Simulation summary

RPA@PBEsol//r2SCAN+rVV10 predicts that NH3 on Si(111) whose top Si atoms each carry one Cl (non-dissociative adsorption, θ = 0.87 nm⁻²) (remark: not checked against measurements) has an E_ads (negative for stable adsorption) of -0.09 eV. r2SCAN+rVV10 gives NH3 adsorbed on Si0.5Ge0.5(100)-(2×1), with one H on each dimer atom (coverage 0.82 per nm², intact) (remark: not checked against measurements; one random arrangement of the alloy) an E_ads (negative for stable adsorption) of -0.27 eV. RPBE-D3//r2SCAN+rVV10 predicts that 1,2,4-triazole adsorbed on 4H-SiC(0001), with one OH on each top Si atom (non-dissociative adsorption, θ = 1.02 nm⁻²) (remark: not checked against measurements; an idealized termination) has an E_ads (negative for stable adsorption) of -0.47 eV. rev-vdW-DF2 predicts that TiCl4 on O-precovered Ir(111) (quarter monolayer, fcc hollows, 2×2 periodicity) (non-dissociative adsorption, θ = 0.98 nm⁻²) (remark: not checked against measurements) has an E_ads (negative for stable adsorption) of -1.82 eV. rev-vdW-DF2//r2SCAN+rVV10 gives NO on fluorinated α-Al2O3(0001), bridging F density 15.3 × 10¹⁴ cm⁻² (non-dissociative adsorption, θ = 0.73 nm⁻²) (remark: not checked against measurements) an E_ads (negative for stable adsorption) of -0.10 eV. RPBE-D3//r2SCAN+rVV10 predicts that NH3 adsorbed on fluorinated bixbyite Y2O3(111) with 9.3 F per nm² (non-dissociative adsorption, θ = 0.52 nm⁻²) (remark: not checked against measurements; one of several forms of this termination) has an E_ads (negative for stable adsorption) of -0.85 eV. rev-vdW-DF2 predicts that H2O2 adsorbed on TiN(111), with a full layer of O in the places of the next N, and H on one O in three (coverage 1.08 per nm², intact) (remark: not checked against measurements; an idealized termination; at best metastable, as a reacted form is lower in r2SCAN+rVV10) has an E_ads (negative for stable adsorption) of -0.77 eV. vdW-DF2 gives PH3 adsorbed on W(110), with half a layer of O in threefold hollows (2×1) (coverage 0.88 per nm², intact) (remark: not checked against measurements; at best metastable, as a reacted form is lower in r2SCAN+rVV10) an E_ads (negative for stable adsorption) of -0.70 eV. r2SCAN+rVV10 predicts that AlMe2Cl adsorbed on AlN(10-10), with one F on each top Al and one H on each top N (non-dissociative adsorption, θ = 1.08 nm⁻²) (remark: not checked against measurements; counts from the monomer, though the vapour can be largely dimers) has an E_ads (negative for stable adsorption) of -1.18 eV. RPBE//rev-vdW-DF2 gives Nb(CH3O)5 adsorbed on Si-terminated NbSi2(10-12) (remark: the same calculation in rev-vdW-DF2 missed its lab check) an adsorption energy (negative values indicate binding) of -0.08 eV and a formation energy ΔE_f with respect to solid niobium and gaseous CH4, H2O and H2 of 3.69 eV. rev-vdW-DF2 predicts that the SiCl3N(C(CH3)(NCH3))(CH3) fragment on the CoSi2(111) surface terminated by Si (remark: this method missed its lab check; a lower, chelated state may have been missed) has an adsorption energy (negative values indicate binding) of -0.64 eV and a ΔE_form against gas-phase CH4, NH3, SiH4, HCl and H2 of 0.82 eV. rev-vdW-DF2 predicts that adsorption of Ga(acac)3 on bare Cu(111) (non-dissociative adsorption, θ = 0.67 nm⁻²) (remark: the same calculation in r2SCAN+rVV10 missed its lab check) has an E_ads (negative for stable adsorption) of -0.79 eV. r2SCAN+rVV10//rev-vdW-DF2 predicts that adsorbed CH2CCHC(CH2)OH on Mo(111) (remark: the same calculation in rev-vdW-DF2 missed its lab check) has an adsorption energy (negative values indicate binding) of -4.40 eV and a formation energy w.r.t. CH4(g) + H2O(g) + H2(g) of 4.22 eV. rev-vdW-DF2 predicts that TiI4 adsorbed on the bare (111) facet of Rh (non-dissociative adsorption, θ = 1.01 nm⁻²) (remark: the same calculation in r2SCAN+rVV10 missed its lab check; partly dissociated, with a bond stretched by over 18%; at best metastable, as a reacted form is lower in r2SCAN+rVV10) has an E_ads (negative for stable adsorption) of -5.28 eV. RPBE//rev-vdW-DF2 predicts that Ni(iPr-amd)2 adsorbed on Al/Ni-terminated NiAl(110) (iPr-amd: N,N'-diisopropylacetamidinate) (remark: the same calculation in rev-vdW-DF2 missed its lab check) has an adsorption energy (negative values indicate binding) of 1.00 eV and a formation energy ΔE_f with respect to solid nickel and gaseous CH4, NH3 and H2 of 19.53 eV. HSE06-D3//r2SCAN+rVV10 predicts that HexSH adsorbed on dried amorphous SiO2, with strained, exposed Si and 1.4 free OH per nm² (non-dissociative adsorption, θ = 0.69 nm⁻²) (remark: the same calculation in r2SCAN+rVV10 missed its lab check; one small patch, and a learned potential made the glass; the surface is metastable, as it has a lower form) has an E_ads (negative for stable adsorption) of -1.37 eV. r2SCAN+rVV10 gives MgCp2 adsorbed on chlorinated monoclinic HfO2(-111), with 2.3 terminal Cl and 6.9 bridging Cl per nm² (coverage 0.76 per nm², intact) (remark: not checked against measurements) an E_ads (negative for stable adsorption) of -0.52 eV. rev-vdW-DF2 gives CH3CCH adsorbed on Al-terminated γ-TiAl(110) (remark: this method missed its lab check) an adsorption energy (negative values indicate binding) of -2.48 eV and a ΔE_form (ref. CH4(g) and H2(g)) of 2.35 eV. RPA+rSE@PBEsol//r2SCAN+rVV10 gives ZnEt2 adsorbed on bare Ge(100), with buckled dimers (p(2×2)) (non-dissociative adsorption, θ = 0.78 nm⁻²) (remark: not checked against measurements; at best metastable, as a reacted form is lower in r2SCAN+rVV10) an E_ads (negative for stable adsorption) of -0.92 eV. r2SCAN+rVV10//rev-vdW-DF2 predicts that adsorbed CH3CH2CH2CH3 on Ru(0001) (remark: the same calculation in rev-vdW-DF2 missed its lab check) has an adsorption energy (negative values indicate binding) of -0.70 eV and a ΔE_form (ref. CH4(g) and H2(g)) of 1.51 eV. r2SCAN+rVV10 gives HBr adsorbed on the bare (0001) facet of Co (non-dissociative adsorption, θ = 1.19 nm⁻²) (remark: this method missed its lab check; at best metastable, as a reacted form is lower in r2SCAN+rVV10) an E_ads (negative for stable adsorption) of -0.37 eV. RPBE//rev-vdW-DF2 predicts that MoO2Br2* on Si-terminated t-MoSi2(112) (remark: the same calculation in rev-vdW-DF2 missed its lab check; some starts fell apart, so it may be short-lived) has an adsorption energy (negative values indicate binding) of -1.43 eV and a formation energy ΔE_f with respect to solid molybdenum and gaseous HBr, H2O and H2 of -2.31 eV. r2SCAN+rVV10 gives H2O2 adsorbed on chlorinated rutile TiO2(110) with 2.6 terminal and 2.6 bridging Cl per nm² (non-dissociative adsorption, θ = 0.87 nm⁻²) (remark: not checked against measurements; depends on the slab's thickness; at best metastable, as a reacted form is lower in r2SCAN+rVV10) an E_ads (negative for stable adsorption) of -1.34 eV. HSE06-D3//r2SCAN+rVV10 predicts that NH3 adsorbed at the a-Si3N4 surface with 4.3 nm⁻² NH2 and 4.3 nm⁻² NH (non-dissociative adsorption, θ = 0.86 nm⁻²) (remark: not checked against measurements; one small patch, and a learned potential made the glass; the surface is metastable, as it has a lower form) has an E_ads (negative for stable adsorption) of -0.57 eV. r2SCAN+rVV10 predicts that atomic H adsorbed on bare wurtzite ZnO(10-10) (coverage 0.75 per nm²) (remark: not checked against measurements; a self-trapped state could be lower; the gap nearly closes, so it's sensitive to the cell and method) has an E_ads (negative for stable adsorption) of -2.49 eV and an adsorption energy with respect to 1/2 H2(g) of -0.15 eV. optB88-vdW//rev-vdW-DF2 predicts that HCl/C54-TiSi2(111) (Si termination, Cl precoverage 10.3 nm⁻²) (surface cell area 1.36 nm²) (remark: the same calculation in rev-vdW-DF2 missed its lab check on clean surfaces; the surface itself rearranges; the layer rearranges into a lower form than its reference; an adsorbed state may be short-lived; the layer has a lower arrangement that the search missed; may include a further rebuilding of the surface) has an adsorption energy (negative values indicate binding) of -0.26 eV and a change in adsorption energy relative to the clean surface (positive = weaker binding) of 0.00 eV.